Task: estimate the r²SCAN+rVV10 result for the removal of one surface atom as GeBr(g) on Ge(100) slab with HBr uptake of 3.1 molecules per square nanometre, built from the bare p(2×2) surface with buckled dimers (1.28 nm² surface cell) (remark: not checked against measurements; an upper bound).
Answer: removal energy at the easiest site found, with any ligands taken from the surface 5.14 eV

Task: estimate the r²SCAN+rVV10 result for the removal of one surface atom as Ru(g) on initially unpassivated RuAl(110) with hydrogen adsorbed to an areal density of 8.0 atoms/nm² (1.00 nm² surface cell) (remark: not checked against measurements; an upper bound; r2SCAN+rVV10's magnetism here may be an artefact).
Answer: removal energy at the easiest site found, with any ligands taken from the surface 7.46 eV

Q: What does r²SCAN+rVV10 give for the removal of one surface atom as PtH(g) on clean Pt(111) surface after uptake of 7.5 H atoms/nm² (0.80 nm² surface cell) (remark: not checked against measurements; an upper bound; r2SCAN+rVV10's magnetism here may be an artefact)?
A: The removal energy at the easiest site found, with any ligands taken from the surface is 6.32 eV.

Q: What does RPBE//r²SCAN+rVV10 give for the removal of one surface atom as H2O(g) on fluorinated monoclinic ZrO2(001) with 7.5 bridging F/nm², after adsorption of 1.9 HF/nm² (1.07 nm² surface cell) (remark: not checked against measurements; an upper bound)?
A: The removal energy at the easiest site found, with any ligands taken from the surface is 0.84 eV.

Q: What does HSE06//r²SCAN+rVV10 give for the removal of one surface atom as AlCl3(g) on AlN(10-10), with one OH on each top Al and one H on each top N, after replacing 4.3 OH per nm² by Cl (0.93 nm² cell) (remark: not checked against measurements; an upper bound; the starting surface has a lower form)?
A: The removal energy at the easiest site found, with any ligands taken from the surface is 5.95 eV.

Q: What does RPBE//r²SCAN+rVV10 give for the removal of one surface atom as H2O(g) on HF-covered rutile TiO2(110) (1.7 HF/nm², initially bare) (1.15 nm² surface cell) (remark: not checked against measurements; a rebuilt layer, which a real surface needn't reach; an upper bound; sensitive to the slab's thickness)?
A: The removal energy at the easiest site found, with any ligands taken from the surface is 0.47 eV.

Task: estimate the rev-vdW-DF2//r²SCAN+rVV10 result for the removal of one surface atom as TiBr(g) on initially unpassivated TiN(100) with bromine adsorbed to an areal density of 8.4 atoms/nm² (0.71 nm² surface cell) (remark: not checked against measurements; an upper bound).
Answer: removal energy at the easiest site found, with any ligands taken from the surface 7.27 eV

Task: estimate the RPBE//r²SCAN+rVV10 result for the removal of one surface atom as IrBr3(g) on clean Ir(111) surface after uptake of 5.2 Br atoms/nm² (0.76 nm² surface cell) (remark: not checked against measurements; an upper bound).
Answer: removal energy at the easiest site found, with any ligands taken from the surface 5.46 eV

Task: estimate the HSE06//r²SCAN+rVV10 result for the removal of one surface atom as SiCl4(g) on Si(100)-(2×1), with one H on each dimer atom, after adsorbing 5.1 HCl per nm² (1.18 nm² cell) (remark: not checked against measurements; a rebuilt layer, which a real surface needn't reach; an upper bound).
Answer: removal energy at the easiest site found, with any ligands taken from the surface 1.98 eV

Task: estimate the RPBE//r²SCAN+rVV10 result for the removal of one surface atom as H2O(g) on hydroxylated α-Al2O3(0001) with 15.3 × 10¹⁴ bridging OH cm⁻² and 2.9 × 10¹⁴ adsorbed HF cm⁻² (1.37 nm² surface cell) (remark: not checked against measurements; a rebuilt layer, which a real surface needn't reach; an upper bound).
Answer: removal energy at the easiest site found, with any ligands taken from the surface 0.27 eV

Task: estimate the r²SCAN+rVV10 result for the removal of one surface atom as H2O(g) on hydroxylated wurtzite ZnO(0001), with 5.6 bridging OH per nm², after adsorbing 0.9 HCl per nm² (1.08 nm² cell) (remark: not checked against measurements; a rebuilt layer, which a real surface needn't reach; an upper bound; the polar slab has an unscreened field).
Answer: removal energy at the easiest site found, with any ligands taken from the surface 1.30 eV

Task: estimate the HSE06//r²SCAN+rVV10 result for the removal of one surface atom as GeH(g) on (2×1)-reconstructed Si0.5Ge0.5(100) surface with every dimer atom capped by a single H, after adsorbing 6.5 × 10¹⁴ O atoms/cm² (1.23 nm² surface cell) (remark: not checked against measurements; a rebuilt layer, which a real surface needn't reach; an upper bound; one random arrangement of the alloy).
Answer: removal energy at the easiest site found, with any ligands taken from the surface 4.59 eV

Q: What does RPBE//r²SCAN+rVV10 give for the removal of one surface atom as CF3(g) on initially bare diamond(100), with symmetric dimers (2×1), after adsorbing 23.7 F per nm² (1.01 nm² cell) (remark: not checked against measurements; a rebuilt layer, which a real surface needn't reach; an upper bound; r2SCAN+rVV10's magnetism here may be an artefact)?
A: The removal energy at the easiest site found, with any ligands taken from the surface is 2.76 eV.

Task: estimate the r²SCAN+rVV10 result for the removal of one surface atom as AlI(g) on clean Al(110) surface after uptake of 4.4 I atoms/nm² (0.90 nm² surface cell) (remark: not checked against measurements; an upper bound).
Answer: removal energy at the easiest site found, with any ligands taken from the surface 2.91 eV

Q: What does r²SCAN+rVV10 give for the removal of one surface atom as SnF4(g) on fluorinated rutile SnO2 (110) facet (initially 4.7 bridging and 4.7 terminal F/nm²) at a surface uptake of 6.2 HF/nm² (1.29 nm² surface cell) (remark: not checked against measurements; a rebuilt layer, which a real surface needn't reach; an upper bound; sensitive to the slab's thickness)?
A: The removal energy at the easiest site found, with any ligands taken from the surface is 2.94 eV.

Task: estimate the rev-vdW-DF2//r²SCAN+rVV10 result for the removal of one surface atom as WO3(g) on initially bare W(110), after adsorbing 28.3 O per nm² (0.85 nm² cell) (remark: not checked against measurements; a rebuilt layer, which a real surface needn't reach; an upper bound).
Answer: removal energy at the easiest site found, with any ligands taken from the surface 6.73 eV

Q: What does rev-vdW-DF2//r²SCAN+rVV10 give for the removal of one surface atom as CuCl2(g) on clean Cu(111) surface after uptake of 13.7 Cl atoms/nm² (0.66 nm² surface cell) (remark: not checked against measurements; a rebuilt layer, which a real surface needn't reach; an upper bound)?
A: The removal energy at the easiest site found, with any ligands taken from the surface is 1.59 eV.

Task: estimate the HSE06//r²SCAN+rVV10 result for the removal of one surface atom as SO2(g) on O-substituted monolayer MoS2 (5.7 S replaced per nm², 2 O per replaced S) (1.40 nm² surface cell) (remark: not checked against measurements; a rebuilt layer, which a real surface needn't reach; an upper bound).
Answer: removal energy at the easiest site found, with any ligands taken from the surface 1.88 eV

Task: estimate the rev-vdW-DF2//r²SCAN+rVV10 result for the removal of one surface atom as Ni(g) on initially bare NiSi(010), in the setting Pnma, whose b is the shortest axis, after adsorbing 10.6 F per nm² (1.13 nm² cell) (remark: not checked against measurements; a rebuilt layer, which a real surface needn't reach; an upper bound; the starting surface has a lower form).
Answer: removal energy at the easiest site found, with any ligands taken from the surface 5.66 eV

Task: estimate the rev-vdW-DF2//r²SCAN+rVV10 result for the removal of one surface atom as InCl3(g) on OH-covered am-InGaZnO4 in a rearranged geometry, with 6.9 × 10¹⁴ OH/cm² replaced by Cl (1.16 nm² surface cell) (remark: not checked against measurements; a rebuilt layer, which a real surface needn't reach; an upper bound; one patch of a glass that a learned potential made).
Answer: removal energy at the easiest site found, with any ligands taken from the surface 3.19 eV

Q: What does r²SCAN+rVV10 give for the removal of one surface atom as MoO2F2(g) on F/O/Mo(110) (14.3 F nm⁻² adsorbed after ½ ML O in threefold hollows with 2×1 order) (1.12 nm² surface cell) (remark: not checked against measurements; a rebuilt layer, which a real surface needn't reach; an upper bound)?
A: The removal energy at the easiest site found, with any ligands taken from the surface is 4.55 eV.

Task: estimate the r²SCAN+rVV10 result for the removal of one surface atom as RuO3(g) on clean Ru(10-10) surface after uptake of 13.1 O atoms/nm² (0.92 nm² surface cell) (remark: not checked against measurements; an upper bound; r2SCAN+rVV10's magnetism here may be an artefact).
Answer: removal energy at the easiest site found, with any ligands taken from the surface 6.27 eV

Task: estimate the r²SCAN+rVV10 result for the removal of one surface atom as RuCl4(g) on RuO2(110) from a bare start, with 7.7 O per nm² substituted, each by 2 Cl (1.18 nm² surface cell) (remark: not checked against measurements; a rebuilt layer, which a real surface needn't reach; an upper bound; its electronic state is in doubt).
Answer: removal energy at the easiest site found, with any ligands taken from the surface 3.05 eV

Task: estimate the rev-vdW-DF2//r²SCAN+rVV10 result for the removal of one surface atom as H2O(g) on surface formed by adsorbing HBr on bare MgO(100) at an areal density of 8.5 nm⁻² (1.41 nm² surface cell) (remark: not checked against measurements; a rebuilt layer, which a real surface needn't reach; an upper bound).
Answer: removal energy at the easiest site found, with any ligands taken from the surface 2.16 eV

Q: What does RPBE//r²SCAN+rVV10 give for the removal of one surface atom as H2O(g) on rearranged configuration of F-bearing a-SiO2 after HF adsorption at 4.1 molecules/nm² (1.45 nm² surface cell) (remark: not checked against measurements; a rebuilt layer, which a real surface needn't reach; an upper bound; one patch of a glass that a learned potential made)?
A: The removal energy at the easiest site found, with any ligands taken from the surface is 0.23 eV.

Task: estimate the rev-vdW-DF2//r²SCAN+rVV10 result for the removal of one surface atom as H2O(g) on initially clean bixbyite Y2O3(111) after adsorption of 1.5 HCl/nm² (1.94 nm² surface cell) (remark: not checked against measurements; an upper bound).
Answer: removal energy at the easiest site found, with any ligands taken from the surface 3.21 eV

Q: What does rev-vdW-DF2//r²SCAN+rVV10 give for the removal of one surface atom as AgI(g) on clean Ag(111) surface after uptake of 10.4 I atoms/nm² (0.86 nm² surface cell) (remark: not checked against measurements; a rebuilt layer, which a real surface needn't reach; an upper bound)?
A: The removal energy at the easiest site found, with any ligands taken from the surface is 2.11 eV.

Q: What does RPBE//r²SCAN+rVV10 give for the removal of one surface atom as RhO2(g) on clean Rh(100) surface after uptake of 27.9 O atoms/nm² (1.15 nm² surface cell) (remark: not checked against measurements; a rebuilt layer, which a real surface needn't reach; an upper bound)?
A: The removal energy at the easiest site found, with any ligands taken from the surface is 3.81 eV.

Task: estimate the r²SCAN+rVV10 result for the removal of one surface atom as SiHCl2(g) on 4H-SiC(0001), with one H on each top Si atom, after adsorbing 6.1 HCl per nm² (0.98 nm² surface cell) (remark: not checked against measurements; a rebuilt layer, which a real surface needn't reach; an upper bound; on the hexagonally stacked one of this polytype's two terraces).
Answer: removal energy at the easiest site found, with any ligands taken from the surface 2.53 eV

Q: What does HSE06//r²SCAN+rVV10 give for the removal of one surface atom as H2O(g) on reconstructed hydroxylated hexagonal La2O3(0001) with OH groups after adsorption of 6.7 HCl/nm² (1.20 nm² surface cell) (remark: not checked against measurements; a rebuilt layer, which a real surface needn't reach; an upper bound)?
A: The removal energy at the easiest site found, with any ligands taken from the surface is 0.62 eV.

Task: estimate the r²SCAN+rVV10 result for the removal of one surface atom as InF3(g) on surface formed by adsorbing HF on bare InP(110) at an areal density of 4.1 nm⁻² (1.47 nm² surface cell) (remark: not checked against measurements; a rebuilt layer, which a real surface needn't reach; an upper bound).
Answer: removal energy at the easiest site found, with any ligands taken from the surface 4.59 eV